{"formula": "Pb2BiTaO6", "sg": "Amm2", "case": "-2.25% biaxial strain in the (001) plane", "xc": "GLLB-SC", "electron effective mass [m_e]": 0.67}